Calculated properties

| Compound | Space group | Functional | Remark | net magnetization [Bohr magnetons per atom] |
|---|---|---|---|---|
| tetragonal SmFe4Al8 | I4/mmm | r²SCAN | 4f moments left out; the magnetic order is undecided | 0.56 |